Simulation summary

Calculations on Hf2SnS6 (C2/m) with optB88-vdW yield a min. optical phonon freq. at Γ (imag. as negative) of 56.21 1/cm.